First-principles data

Calculations on oxygen-vacancy–hydrogen complex near the interface of an amorphous HfO2 film on amorphous SiO2 (0.8 Å into the amorphous SiO2 from interface 1) with hybrid DFT (HSE06) (remark: one site in one model; a nearby site is lower; a lower state of another sort isn't counted; includes a wider rearrangement of the stack; an unsure charge correction; not checked against measurements) yield a binding energy of H relative to interstitial H at 4.0 Å into the amorphous SiO2, positive for bound, EF at the a-HfO2 CBM of 0.14 eV.